{"formula": "bare Si(100) p(2×2) surface with tilted dimers", "case": "N atom (bonded to H, C and Si) of intact adsorbed SiH2(NHtBu)2, coverage 0.42 × 10¹⁴ cm⁻²", "xc": "HSE06 ΔSCF on r²SCAN+rVV10 geometries", "remark": "not checked against measurements; at best metastable, as a reacted form is lower", "core-level N 1s binding-energy shift (relative to N bonded to H, C and Si in gaseous SiH2(NHtBu)2) [eV]": -0.16}
{"formula": "wurtzite GaN", "case": "Re_{Ga} defect, charge 0, atom: N with 3 Ga at 1.94 to 1.95 Å and 1 Re at 2.00 Å, 2.0 Å from the defect", "xc": "r²SCAN ΔSCF", "remark": "such values missed their lab check", "core-level N 1s binding-energy shift (relative to the perfect crystal) [eV]": 0.04, "initial-state part of the N 1s shift (relative to the perfect crystal) [eV]": 0.20, "final-state (screening) part of the N 1s shift (relative to the perfect crystal) [eV]": -0.16}
{"formula": "clean m-HfO2(001)", "case": "N atom (bonded to N, and to Hf of the surface) of intact adsorbed N2, coverage 0.95 × 10¹⁴ cm⁻²", "xc": "PBEsol ΔSCF on r²SCAN+rVV10 geometries", "remark": "not checked against measurements; the surface is metastable, as it has a lower form; less sure, as electrons probably drifted into a level that the hole pulls down", "core-level N 1s binding-energy shift (relative to N bonded to N in gaseous N2) [eV]": -1.64}
{"formula": "Si3N4/Al0.25Ga0.75N structure with polar interfaces", "case": "N atom (bonded to 1 H at 1.02 Å and 2 Si at 1.75 to 1.81 Å; 2.7 Å from the defect's centre; 2.2 Å into the amorphous Si3N4 from the interface at the N face (000-1) of Al0.25Ga0.75N) at an N vacancy (charge -1; 3.7 Å into the amorphous Si3N4 from the interface at the N face (000-1) of Al0.25Ga0.75N) in a stack", "xc": "PBEsol ΔSCF on HSE06 geometries", "remark": "atoms' shifts narrowly missed their lab check; one small model of the interface; includes this model's interface dipole", "core-level N 1s binding-energy shift (relative to the mean line inside the Al0.25Ga0.75N without the defect) [eV]": 0.28, "initial-state part of the N 1s shift (relative to the mean line inside the Al0.25Ga0.75N without the defect) [eV]": -0.29, "final-state (screening) part of the N 1s shift (relative to the mean line inside the Al0.25Ga0.75N without the defect) [eV]": 0.57}
{"formula": "monoclinic ZrO2", "sg": "P21/c", "case": "N on O's site next to Ti on Zr's site, charge -1, on the O site with 4 Zr at 2.15 to 2.27 Å, atom: N with 1 Ti at 1.94 Å and 3 Zr at 2.17 to 2.29 Å, part of the defect", "xc": "HSE06 ΔSCF on r²SCAN geometries", "remark": "such values missed their lab check", "core-level N 1s binding-energy shift (relative to N on O's site at charge -1) [eV]": 0.18}
{"formula": "A-type La2O3", "case": "N_{O}-Si_{La} pair, charge 0, on the O site with 4 La at 2.37 to 2.45 Å, atom: N with 1 Si at 1.71 Å and 3 La at 2.50 to 2.62 Å, part of the defect", "xc": "r²SCAN ΔSCF", "remark": "such values missed their lab check", "core-level N 1s binding-energy shift (relative to N on O's site at charge -1) [eV]": 0.72, "initial-state part of the N 1s shift (relative to N on O's site at charge -1) [eV]": 0.36, "final-state (screening) part of the N 1s shift (relative to N on O's site at charge -1) [eV]": 0.36}
{"formula": "Si3N4/GaN structure with polar interfaces", "case": "N atom (bonded to 1 Si at 1.94 Å and 3 Ga at 1.98 to 2.12 Å; 1.9 Å from the defect's centre; 0.6 Å into the GaN from the interface at the N face (000-1) of GaN) at a Si dangling bond (backed by three N) (charge +1; 0.6 Å into the amorphous Si3N4 from the interface at the N face (000-1) of GaN) in a stack", "xc": "HSE06 ΔSCF", "remark": "atoms' shifts narrowly missed their lab check; one small model of the interface", "core-level N 1s binding-energy shift (relative to the mean line inside the GaN without the defect) [eV]": 0.94}
{"formula": "clean (0001) surface of ruthenium", "case": "N atom (bonded to 2 C and Hf) of intact adsorbed Hf(NEt2)4, coverage 0.63 × 10¹⁴ cm⁻²", "xc": "RPBE ΔSCF on r²SCAN+rVV10 geometries", "remark": "not checked against measurements; the hole is probably overscreened in this small cell; a charge-transfer final state, so the main line may lie higher", "core-level N 1s binding-energy shift (relative to N bonded to 2 C and Hf in gaseous Hf(NEt2)4, after adding the adsorbate-free surface's work function) [eV]": 0.18}
{"formula": "h-BN", "sg": "P63/mmc", "case": "C on B's site, at the measured lattice, charge -1, atom: N with 2 B at 1.43 Å and 1 C at 1.49 Å, 1.5 Å from the defect", "xc": "r²SCAN ΔSCF", "remark": "such values missed their lab check", "core-level N 1s binding-energy shift (relative to the perfect crystal) [eV]": -1.12, "initial-state part of the N 1s shift (relative to the perfect crystal) [eV]": -0.79, "final-state (screening) part of the N 1s shift (relative to the perfect crystal) [eV]": -0.33}
{"formula": "α-quartz-type SiO2(10-10) with a vicinal silanol density of 7.6 per nm²", "case": "N atom (in C5H16NSi, which has no bond to the surface; bonded to H, 2 C and Si; donating an H bond to O) of reacted SiMe3(NMe2) (turned into C5H16NSi (with H from the slab, with no bond to the surface)), coverage 0.76 × 10¹⁴ cm⁻²", "xc": "r²SCAN ΔSCF on r²SCAN+rVV10 geometries", "remark": "not checked against measurements; other products may be lower", "core-level N 1s binding-energy shift (relative to N bonded to 2 C and Si in gaseous SiMe3(NMe2)) [eV]": 2.54, "initial-state part of the N 1s shift (relative to N bonded to 2 C and Si in gaseous SiMe3(NMe2)) [eV]": 3.29, "final-state (screening) part of the N 1s shift (relative to N bonded to 2 C and Si in gaseous SiMe3(NMe2)) [eV]": -0.75}
{"formula": "wurtzite AlN", "case": "Ca_{Al}-H_{i} pair, charge 0, atom: N with 1 H at 1.02 Å, 3 Al at 1.93 to 1.94 Å and 1 Ca at 2.23 Å, 1.0 Å from the defect", "xc": "HSE06 ΔSCF on r²SCAN geometries", "remark": "such values missed their lab check", "core-level N 1s binding-energy shift (relative to the perfect crystal) [eV]": 1.30}
{"formula": "Al2O3 on GaN(0001)", "case": "N atom (bonded to 4 Ga at 1.88 to 2.10 Å; 2.5 Å from the defect's centre; 3.6 Å into the GaN from the interface at the Ga face (0001) of GaN) at a Ga vacancy (charge -3; 6.1 Å into the GaN from the interface at the Ga face (0001) of GaN) in a stack", "xc": "r²SCAN ΔSCF on HSE06 geometries", "remark": "atoms' shifts narrowly missed their lab check; one small model of the interface; the glass has partly ordered; not converged with the cell's size", "core-level N 1s binding-energy shift (relative to the same atom without the defect) [eV]": -1.63}
{"formula": "beta-Si3N4", "sg": "P63/m, No. 176", "case": "Ge_{Si}-Hf_{Si} pair, charge -2, atom: N with 1 Si at 1.65 Å, 1 Hf at 1.92 Å and 1 Ge at 1.93 Å, 1.8 Å from the defect", "xc": "r²SCAN ΔSCF", "remark": "such values missed their lab check", "core-level N 1s binding-energy shift (relative to the same site in the perfect crystal) [eV]": -2.82, "core-level N 1s binding-energy shift (relative to the mean over N's sites in the perfect crystal) [eV]": -2.72, "initial-state part of the N 1s shift (relative to the same site in the perfect crystal) [eV]": -2.31, "final-state (screening) part of the N 1s shift (relative to the same site in the perfect crystal) [eV]": -0.51}
{"formula": "bare C54-TiSi2(001)", "case": "N atom (bonded to 2 C and Si; one of 3 alike) of intact adsorbed SiH(NMe2)3, coverage 0.64 per nm²", "xc": "r²SCAN ΔSCF on r²SCAN+rVV10 geometries", "remark": "not checked against measurements; the thin slab distorts; the surface is metastable, as it has a lower form; the hole is probably overscreened in this small cell", "core-level N 1s binding-energy shift (relative to N bonded to 2 C and Si in gaseous SiH(NMe2)3, after adding the adsorbate-free surface's work function) [eV]": -0.56, "final-state (screening) part of the N 1s shift (relative to N bonded to 2 C and Si in gaseous SiH(NMe2)3, after adding the adsorbate-free surface's work function) [eV]": -1.60}
{"formula": "clean (111) surface of copper", "case": "N atom (in H3N2; bonded to H and N, and to 2 Cu of the surface) of the adsorbed product of the step N2H4 → NHNH2* + H* (N2H4 dissociates at a bond to H), coverage 1.14 × 10¹⁴ cm⁻²", "xc": "RPBE ΔSCF on r²SCAN+rVV10 geometries", "remark": "not checked against measurements; the product may have lower forms", "core-level N 1s binding-energy shift (relative to N bonded to 2 H and N in gaseous N2H4, after adding the adsorbate-free surface's work function) [eV]": -2.68}
{"formula": "clean anatase TiO2(101) surface", "case": "N atom (bonded to N, and to Ti of the surface) of intact adsorbed N2O, coverage 0.86 × 10¹⁴ cm⁻²", "xc": "PBEsol ΔSCF on r²SCAN+rVV10 geometries", "remark": "not checked against measurements; less sure, as electrons probably drifted into a level that the hole pulls down", "core-level N 1s binding-energy shift (relative to N bonded to N in gaseous N2O) [eV]": -1.21}
{"formula": "amorphous InGaZnO4 with 6.9 OH per nm²", "case": "N atom (in C4H13N2OSn; bonded to 2 C and Sn) of the adsorbed product of the step O-Sn(NMe2)3* + H2O → O-Sn(NMe2)2(OH)* + HNMe2 (earlier: Sn(NMe2)4 binds at O-H and loses NMe2 as HNMe2), coverage 0.86 per nm²", "xc": "HSE06 ΔSCF on r²SCAN+rVV10 geometries", "remark": "not checked against measurements; one small patch, and a learned potential made the glass; the surface is metastable, as it has a lower form; the product may have lower forms", "core-level N 1s binding-energy shift (relative to N bonded to 2 C and Sn in gaseous Sn(NMe2)4) [eV]": -1.35}
{"formula": "chlorinated α-Al2O3(0001) (5.1 terminal Cl/nm², 5.1 bridging OH/nm²)", "case": "N atom (in C6H18N3Zr; bonded to 2 C and Zr; one of 2 alike) of the adsorbed product of the step O-H* + Zr(NMe2)4 → O-Zr(NMe2)3* + HNMe2, coverage 0.73 × 10¹⁴ cm⁻²", "xc": "r²SCAN ΔSCF on r²SCAN+rVV10 geometries", "remark": "not checked against measurements; the product may have lower forms", "core-level N 1s binding-energy shift (relative to N bonded to 2 C and Zr in gaseous Zr(NMe2)4) [eV]": 2.07, "initial-state part of the N 1s shift (relative to N bonded to 2 C and Zr in gaseous Zr(NMe2)4) [eV]": 3.01, "final-state (screening) part of the N 1s shift (relative to N bonded to 2 C and Zr in gaseous Zr(NMe2)4) [eV]": -0.94}
{"formula": "hydroxylated (0001) slab of wurtzite ZnO (bridging OH: 5.6 nm⁻²)", "case": "N atom (bonded to 2 C, and to Zn of the surface) of intact adsorbed pyridine, coverage 0.92 × 10¹⁴ cm⁻²", "xc": "HSE06 ΔSCF on r²SCAN+rVV10 geometries", "remark": "not checked against measurements; the slab has an unscreened polarization field; a bond of the surface opens; less sure, as electrons probably drifted into a level that the hole pulls down", "core-level N 1s binding-energy shift (relative to N bonded to 2 C in gaseous pyridine) [eV]": -0.84}
{"formula": "cubic Y2O3", "case": "Hf_{Y}-N_{O} pair, charge 0, on the Y site with 6 O at 2.25 to 2.33 Å, atom: N with 1 Hf at 2.03 Å and 3 Y at 2.27 to 2.35 Å, part of the defect", "xc": "HSE06 ΔSCF on r²SCAN geometries", "remark": "such values missed their lab check", "core-level N 1s binding-energy shift (relative to N on O's site at charge -1) [eV]": 0.78}
{"formula": "Si3N4/Si(001) stack", "case": "N atom (bonded to 3 Si at 1.72 to 1.94 Å; 2.5 Å from the defect's centre; 0.8 Å into the amorphous Si3N4 from the interface) at interstitial H (charge -1; 1.0 Å into the Si from the interface) in a stack", "xc": "r²SCAN ΔSCF on HSE06 geometries", "remark": "atoms' shifts narrowly missed their lab check; one small model of the interface", "core-level N 1s binding-energy shift (relative to the same atom without the defect) [eV]": 0.80}
{"formula": "OH-covered β-Ga2O3(010) (terminal hydroxyl density 5.8 nm⁻², bridging hydroxyl density 5.8 nm⁻²)", "case": "N atom (in C11H25HfN3; bonded to H, 2 C and Hf; donating an H bond to O) of reacted HfCp(NMe2)3 (turned into C11H25HfN3 (with H2 from the slab, on O)), coverage 0.73 × 10¹⁴ cm⁻²", "xc": "r²SCAN ΔSCF on r²SCAN+rVV10 geometries", "remark": "not checked against measurements; other products may be lower", "core-level N 1s binding-energy shift (relative to N bonded to 2 C and Hf in gaseous HfCp(NMe2)3, a mean over 3 such atoms) [eV]": 2.05, "initial-state part of the N 1s shift (relative to N bonded to 2 C and Hf in gaseous HfCp(NMe2)3, a mean over 3 such atoms) [eV]": 2.48, "final-state (screening) part of the N 1s shift (relative to N bonded to 2 C and Hf in gaseous HfCp(NMe2)3, a mean over 3 such atoms) [eV]": -0.43}
{"formula": "clean (111) surface of aluminum", "case": "N atom (in NH; bonded to H, and to 3 Al of the surface) of the adsorbed product of the step NH2* → NH* + H* (earlier: NH2 is adsorbed alone), coverage 0.91 × 10¹⁴ cm⁻²", "xc": "PBEsol ΔSCF on r²SCAN+rVV10 geometries", "remark": "not checked against measurements; the product may have lower forms", "core-level N 1s binding-energy shift (relative to N bonded to 3 H in gaseous NH3, after adding the adsorbate-free surface's work function) [eV]": -3.77}
{"formula": "bare, distorted (100) surface of cubic TaN", "case": "N atom (bonded to 2 C and Si) of intact adsorbed SiH3(NiPr2), coverage 0.65 × 10¹⁴ cm⁻²", "xc": "RPBE ΔSCF on r²SCAN+rVV10 geometries", "remark": "not checked against measurements; the thin slab distorts; the surface is metastable, as it has a lower form; the slab is probably too thin, so it may be 0.4 eV off; at best metastable, as a reacted form is lower; the hole is probably overscreened in this small cell", "core-level N 1s binding-energy shift (relative to N bonded to 2 C and Si in gaseous SiH3(NiPr2), after adding the adsorbate-free surface's work function) [eV]": -1.36}
{"formula": "gaseous ethylenediamine", "case": "N atom (bonded to 2 H and C; N-C 1.46 Å), isolated molecule", "xc": "all-electron r²SCAN ΔSCF on r²SCAN+rVV10 geometries", "core-level N 1s binding-energy shift (relative to N bonded to 3 H in gaseous NH3) [eV]": -1.00}
{"formula": "clean (111) surface of palladium", "case": "N atom (bonded to 2 C and Hf; one of 2 alike) of intact adsorbed Hf(NMe2)4, coverage 0.95 × 10¹⁴ cm⁻²", "xc": "RPBE ΔSCF on r²SCAN+rVV10 geometries", "remark": "not checked against measurements", "core-level N 1s binding-energy shift (relative to N bonded to 2 C and Hf in gaseous Hf(NMe2)4, after adding the adsorbate-free surface's work function) [eV]": -0.30}
{"formula": "SiO2 on the polar faces of GaN", "case": "N atom (bonded to 1 Si at 1.88 Å and 3 Ga at 1.89 to 1.97 Å; bonded to the added Si; 1.6 Å into the GaN from the interface at the Ga face (0001) of GaN) at a Ga dangling bond (backed by three N) with Si in place of the Ga (charge 0; 0.6 Å into the GaN from the interface at the Ga face (0001) of GaN) in a stack", "xc": "r²SCAN ΔSCF on HSE06 geometries", "remark": "atoms' shifts narrowly missed their lab check; one small model of the interface", "core-level N 1s binding-energy shift (relative to the mean line inside the GaN without the defect) [eV]": -0.38}